First-principles data

an O dangling bond (back-bonded to two Hf atoms) with added H near the amorphous HfO2/monolayer WSe2 interface (in the amorphous HfO2, 1.1 Å away from interface 1) was studied in HSE06+D3(BJ) (remark: one site in one model; shallow levels aren't counted; a lower structure may be missing), where its energetically favoured defect charge q throughout the energy gap of single-layer WSe2 equals 0.00 e.